Simulation summary

* ordered LaPt4CuAl0.5Ga1.5 [Pm]: PBEsol V/N 17.0 A^3/atom